First-principles data

A Zr atom (bonded to 8 O at 2.08 to 2.51 Å; 2.1 Å from the defect's centre; 3.1 Å into the monoclinic ZrO2(010) from the electrode's outer plane) at an O vacancy (2.0 Å into the monoclinic ZrO2(010) from the electrode's outer plane) in a stack of monoclinic ZrO2(010) between TiN(001) electrodes with 5.5 more O per nm² was studied in r2SCAN ΔSCF (remark: atoms' shifts narrowly missed their lab check; one small model of the interface; includes a wider rearrangement of the stack; atoms move off their sites; the defect has rebonded away from its first site; without the defect, a final state screened by an electron from the metal, up to 1 eV under the poorly screened one; a final state screened by an electron from the metal, up to 1 eV under the poorly screened one), where its Zr 3d core-level shift (CLS) referenced to the same atom in the defect-free cell equals 0.11 eV.